DFT results

lanthanum orthoantimonate (LaSbO4) (space group P21/c), nitrogen on the oxygen site, site 4e at 0.26 0.56 0.47 by r2SCAN with HSE06 band edges -> (+1/0) CTL above the VBM 0.23 eV, (+1/0) CTL below the CBM 4.73 eV, (0/-1) CTL above the VBM 2.08 eV, (0/-1) CTL below the CBM 2.88 eV
Y4ON3 (space group Pm-3m), (100) surface, ending in Y2ON over Y2N2 by DFT (r2SCAN) -> WF 1.69 eV